Calculated properties

Within HSE06@PBE, a sheet of BiSbTe3 is found to have an IP of 5.43 eV.

Within RPBE, an atomically thin sheet of GeSb2SeTe3 (in-plane strain: +1.2%, biaxial) (remark: doubtful) is found to have an IP of 4.94 eV.

Within SCAN, a sheet of PdPtSe2S2 (+0.75% uniaxial strain along a shortest lattice vector) is found to have an IP of 5.54 eV.

A sheet of TiBr3 (on the lattice of TiCl3) was studied in r2SCAN, where its IP equals 5.29 eV.

An atomically thin sheet of CdSn5O6 was studied in PBE0@PBE (remark: doubtful), where its IP equals 5.80 eV.

An atomically thin sheet of ordered WSe1.5S0.5 was studied in HSE06@PBE, where its IP equals 5.37 eV.

An atomically thin sheet of ordered AlTe0.25Se0.5S0.25 was studied in HSE06@PBE (remark: doubtful), where its IP equals 5.91 eV.

Within PBE, an atomically thin sheet of MoSeTe (remark: doubtful) is found to have an IP of 4.76 eV.

Within PBEsol, an atomically thin sheet of TiSn2S6 is found to have an IP of 6.46 eV.

An atomically thin sheet of CdMnCl4 (uniaxial ΔL/L_0 = +2% along the in-plane direction orthogonal to a shortest lattice vector) was studied in r2SCAN, where its IP equals 6.74 eV.

A sheet of CdI2 (+2% biaxial strain in its plane) was studied in PBE, where its IP equals 6.53 eV.

An atomically thin sheet of InS was studied in PBE+D3(BJ), where its IP equals 6.40 eV.

An atomically thin sheet of ScSbSe2Te (in-plane strain: +0.5%, biaxial) was studied in PBE (remark: doubtful), where its IP equals 4.62 eV.

Within HSEsol, a sheet of ZrS2 (on the lattice of ZrSe2) is found to have an IP of 7.16 eV.

An atomically thin sheet of BSb was studied in r2SCAN+D3(BJ), where its IP equals 4.65 eV.

An atomically thin sheet of ordered Hf0.5Ti0.5Si0.5Ge0.5Te4 was studied in PBEsol (remark: doubtful), where its IP equals 4.59 eV.

An atomically thin sheet of Bi2Te3 was studied in r2SCAN, where its IP equals 5.68 eV.

Within HSE06@PBE, an atomically thin sheet of Mg2SnSe6O (remark: doubtful) is found to have an IP of 6.75 eV.

A sheet of Sc2BiSbSe4Te2 (+1% biaxial strain in its plane) was studied in r2SCAN (remark: doubtful), where its IP equals 4.77 eV.

Within PBE, an atomically thin sheet of GeS (uniaxially strained by -1.5% along a shortest lattice vector) is found to have an IP of 5.14 eV.

An atomically thin sheet of Pb3SO6 was studied in LDA, where its IP equals 6.09 eV.

Within PBEsol, an atomically thin sheet of HfZr2S6 is found to have an IP of 6.34 eV.

An atomically thin sheet of ZrSn3S8 was studied in PBE, where its IP equals 6.55 eV.

An atomically thin sheet of ordered W0.5Mo0.5Se2 (uniaxial ΔL/L_0 = +2.25% along the in-plane direction orthogonal to a shortest lattice vector) was studied in SCAN, where its IP equals 5.46 eV.

Within PBE, a sheet of Bi2Se3 is found to have an IP of 6.00 eV.

An atomically thin sheet of ordered Sn0.5Si0.25Ge0.25Se2 (in-plane strain: +4.8%, biaxial) was studied in HSE06, where its IP equals 6.67 eV.

Within WC, an atomically thin sheet of CrI3 is found to have an IP of 5.66 eV.

A sheet of GeSe2 (+3.2% biaxial strain in its plane) was studied in r2SCAN, where its IP equals 6.26 eV.

Within PBE+D3, an atomically thin sheet of BiTeCl (uniaxially strained by +0.8% along a shortest lattice vector) (remark: doubtful) is found to have an IP of 6.01 eV.

An atomically thin sheet of WSe2 (in-plane strain: +4%, biaxial) was studied in PBEsol, where its IP equals 5.26 eV.

An atomically thin sheet of ordered InTe0.5Se0.5 (+2% in-plane uniaxial strain perpendicular to the shortest lattice vector, other dimensions fixed) was studied in PBEsol (remark: doubtful), where its IP equals 5.37 eV.

A sheet of Sn3GeSe4 was studied in HSE06@PBE (remark: doubtful), where its IP equals 4.87 eV.